Formula; Symmetry; System; observed; Method; Result
AlAs2In3Sb2; C2; (100) biaxial strain, ε = -0.8%; -; DFT (r2SCAN); "lattice constant a 13.91 Å; unit-cell edge length b 6.186 Å; lattice constant c 6.178 Å; mass density 5.312 g/cm³; mean distance to the closest neighbouring atom 2.590 Å; min. In–1NN distance 2.649 Å"
GeIn2O7Si; Cm; under biaxial strain of -3% in the (001) plane, other dimensions fixed; -; DFT (PBEsol); "reciprocal of the direction-averaged inverse hole effective mass 1.815 m_e; energy relative to the unstrained structure 21.59 meV per atom; average in-plane normal stress (+ tensile, − compressive) -9.572 GPa"
bismuth ruthenium iron oxide (Bi2RuFeO6); R3; under biaxial strain of +3% in the (0001) plane, other dimensions fixed; -; DFT (PBE); "density of states at the Fermi level 0.465 states/eV per atom; spin polarisation in the vicinity of the Fermi level -99.99 %; highest spin moment of any atom 3.817 μ_B"
NaCl-type BrTl; -; -; BrTl (CsCl type, Pm-3m): band gap 2.68 eV; hybrid DFT (HSE06); computed band gap 2.87 eV
VAsBr; -; sheet, +1% biaxial strain in its plane; -; SevenNet-0 (machine-learned potential); "energy relative to the unstrained structure 2.061 meV per atom; average in-plane stress σ_2D (+ tensile, − compressive) 1.081 N/m"
magnesium tin oxide (MgSn3O4); Cm; -; -; SevenNet-l3i5 (machine-learned potential); bulk modulus K 26 GPa
Pd-Fe compound PdFe3; Cmmm; -; -; PW91; "density of states within about 0.2 eV of the Fermi energy 1.017 states/eV per atom; mean magnitude of the group velocity on the Fermi surface 2.475 10⁵ m/s; spin polarisation in the vicinity of the Fermi level -66.52 %; highest spin moment of any atom 2.702 μ_B"
O2Si; C2; (001) biaxial strain, ε = +1%; -; non-SCC DFTB (tight binding); "energy relative to the unstrained structure 1.266 meV per atom; average in-plane normal stress (+ tensile, − compressive) 1.239 GPa"
magnesium zinc oxide (MgZn2O3); C2/m; -; -; rigid-ion Morse (force field); atomic volume 9.2 Å³ per atom
strontium lead hafnium oxide (Sr2PbHf3O9); P4/mmm; P = 4 GPa; -; LAK; conduction-band effective mass 0.81 m_e
Mn2OS; P-6m2; P = 10 GPa; -; LAK; magnetic moment 2.50 μB/atom
ZrSiO4; I41/amd; -0.75% biaxial strain in the (001) plane; unstrained ZrSiO4 (body-centred tetragonal, I41/amd): band gap 6.5 eV (approximate experimental value); HSE06@PBE; computed band gap 6.95 eV